First-principles data

Sodium substituting for magnesium (Na_Mg) in C2K2MgO6 in R-3m (1-in-4 replacement) was studied in optB86b-vdW (remark: doubtful: it includes the strain energy of another functional's geometry), where its substitution energy equals 3.3 eV.
Aluminum substituting for zinc (Al_Zn) in RuZn4 in I4/m (1-in-20 replacement) was studied in r²SCAN, where its substitution energy equals -0.7 eV.